Calculations on polar orthorhombic (Pca21) Hf0.5Zr0.5O2 with Al on 6.25% of the cation sites and compensating vacancies on 1.56% of the O sites ((001) film at 0% biaxial strain, one quasi-random Hf15Zr15Al2O63 cell) with r2SCAN+rVV10 (remark: not checked against measurements) yield a mean static dielectric constant at fixed strain of 25.3, a clamped out-of-plane dielectric constant of the film (static) of 30.1, a direction-averaged optical permittivity of 4.79, a κ along the long axis a (static, fixed strain) of 20.2, a static relative permittivity ε_r along the b axis at constant strain of 25.6 and a static dielectric constant parallel to the polarization axis c at constant strain of 30.1.

With r2SCAN+rVV10, we obtain for one Ir adatom on a free-standing one-layer h-BN sheet with a single B vacancy whose 3 rim atoms are O in place of the host atoms (at the relaxed adatom position) a Q_B(Ir) of 0.21 e, a m_Hirshfeld(Ir) of 0.74 μB, a total spin moment of the cell of 1 μB, a shortest Ir-O distance of 1.90 Å and a shortest Ir-B distance of 1.98 Å.